According to PBEsol, Hf5Mo (space group Cmmm, no. 65) has a density of states N(E) averaged over approximately E_F ± 0.2 eV of 1.053 states/eV per atom, a G_VRH of 54.49 GPa, an aggregate Young's modulus Y (VRH) of 142.3 GPa, a polycrystalline Poisson's ratio ν (Hill average) of 0.306, a polycrystalline longitudinal sound velocity of 3.814 km s⁻¹ and a v_t (polycrystal) of 2.016 km s⁻¹.

According to PBEsol, SrZn2In (space group F-43m, no. 216) has a density of states N(E) averaged over approximately E_F ± 0.2 eV of 0.346 states/eV per atom, a single-crystal elastic constant C11 of 55.41 GPa, a single-crystal elastic constant C12 of 35.27 GPa, a single-crystal elastic constant C44 of -7.23 GPa, a ħω_p (directional average) of 6.322 eV and a ρ × λ (directional average) of 12.64 10⁻¹⁶ Ω m².

At the HSE06 level, WH (space group P63/mmc, no. 194) ((0001) plane strained biaxially by -4.5%) shows a density of states N(E) averaged over approximately E_F ± 0.2 eV of 0.329 states/eV per atom, an average electron speed at the Fermi level of 5.043 10⁵ m/s, an E(ε) − E(0) of 77.46 meV/atom and an average in-plane stress (tensile positive) of -33.70 GPa.

At the r2SCAN level, Cr2ZnB (space group P63/mmc, no. 194) shows a density of states N(E) averaged over approximately E_F ± 0.2 eV of 0.931 states/eV per atom.

According to HSE06, Zr3SSeTe4 (space group P3m1, no. 156) ((0001) plane strained biaxially by -1%) has a density of states N(E) averaged over approximately E_F ± 0.2 eV of 0.117 states/eV per atom.

At the rev-vdW-DF2 level, Hf2PdAl3 (space group R-3m, no. 166) shows a density of states N(E) averaged over approximately E_F ± 0.2 eV of 0.824 states/eV per atom, a G_VRH of 82.44 GPa, an aggregate Young's modulus Y (VRH) of 205.4 GPa, a single-crystal elastic constant C11 of 240.1 GPa, a single-crystal elastic constant C12 of 67.83 GPa and a single-crystal elastic constant C13 of 83.37 GPa.

At the PBEsol level, TaNi2Si2 (space group I4/mmm, no. 139) shows a density of states N(E) averaged over approximately E_F ± 0.2 eV of 0.498 states/eV per atom, a G_VRH of 83.86 GPa, an aggregate Young's modulus Y (VRH) of 223.0 GPa, a single-crystal elastic constant C11 of 284.5 GPa, a single-crystal elastic constant C12 of 186.0 GPa and a single-crystal elastic constant C13 of 172.1 GPa.

According to HISS+SOC, MoRh2 (space group Cmcm) has a density of states N(E) averaged over approximately E_F ± 0.2 eV of 0.491 states/eV per atom.

According to PBEsol, CaYZn4 (space group Immm, no. 71) has a density of states N(E) averaged over approximately E_F ± 0.2 eV of 0.581 states/eV per atom, a G_VRH of 35.83 GPa, an aggregate Young's modulus Y (VRH) of 90.05 GPa, a polycrystalline Poisson's ratio ν (Hill average) of 0.257, a polycrystalline longitudinal sound velocity of 4.491 km s⁻¹ and a v_t (polycrystal) of 2.570 km s⁻¹.

According to LDA, ordered Al0.8Ga0.2 (space group I4/m, no. 87) (at the lattice parameters of Al4Si) has a density of states N(E) averaged over approximately E_F ± 0.2 eV of 0.369 states/eV per atom.

According to PBEsol, ZrHfAg (space group P4/nmm, no. 129) (at the lattice parameters of ZrTaAg) has a density of states N(E) averaged over approximately E_F ± 0.2 eV of 1.178 states/eV per atom, a ħω_p (directional average) of 4.616 eV, an ω_p (basal plane) of 5.146 eV, a Drude plasma energy ħω_p along the c axis of 3.311 eV, a ρ × λ (directional average) of 8.552 10⁻¹⁶ Ω m² and a basal-plane ρλ of 6.708 10⁻¹⁶ Ω m².

At the WC level, Pd5Sn (space group C2, no. 5) shows a density of states N(E) averaged over approximately E_F ± 0.2 eV of 0.657 states/eV per atom.